First-principles data

## Ac₂GaN₃ (space group C2/c, no. 15)
HSE results
calculated direct gap Eg^dir: 2.73 eV
calculated band-gap energy (incl. SOC): 2.58 eV

## La₂TeO₆ (space group P2₁, no. 4)
r²SCAN results
average volume per atom: 15.2 A^3/atom